First-principles data

Calculations on an O atom (bonded to 1 In, 1 Ga and 2 Zn at 1.85 to 2.16 Å) in amorphous InGaZnO4 of low density (5.24 g/cm³) (defect-free, quenched sample 2) with LAK on r²SCAN geometries (remark: such values missed their lab check; a learned potential made the glass; the sign means little, as η is near 1) yield a NQCC C_Q for ¹⁷O of 2.48 MHz.